DFT results

With r2SCAN, we obtain for β-Ga2O3 (space group C2/m) doped with 1.6×10²¹ cm⁻³ Pb (4.17% substitution on the Ga sublattice) (periodic supercell, dopant charge state q = 0, site next to 6 O, undoped r2SCAN cell parameters, site point group m, SOC not included) (remark: not checked against measurements; another form is close in energy, and other methods may prefer it; its carriers are neither clearly free nor bound) a theoretical mean energy of the majority-spin Pb s level in the gap above the valence band edge of 2.31 eV, a theoretical lower edge of the majority-spin Pb s in-gap level relative to the valence band maximum of 2.04 eV, a theoretical E_top of the majority-spin Pb s gap level − E_VBM of 2.41 eV, a filling of the majority-spin lead s level in the gap of 98 % and a Pb projection of the majority-spin Pb s-like in-gap band of 37 %.